DFT results

Within DFT (PBEsol), S on Ge's site in diamond-cubic Ge [Fd-3m] (charge +2) (remark: from a small supercell, whose images affect the defect strongly; the host's gap nearly or wholly closes in this functional; the force constants are rough; sensitive to a small gap between the defect's levels) is found to have a radial force constant kr between S and each of its 4 nearest Ge neighbours of 1.3 eV/Å².